DFT results

[LAK on r²SCAN geometries] amorphous phase of In-Ga-Zn-O with 2:1:2 cation stoichiometry, O atom (bonded to 2 In and 2 Zn; 2.77 Å from the defect) at interstitial H (charge -1; as H on metal; nearest metals Zn at 1.8 Å, In at 1.9 Å, Zn at 2.4 Å, In at 3.3 Å and Zn at 3.4 Å) (remark: such values missed their lab check; a learned potential made the glass; usually not the lowest form at this charge): oxygen-17 quadrupolar coupling C_Q = -1.89 MHz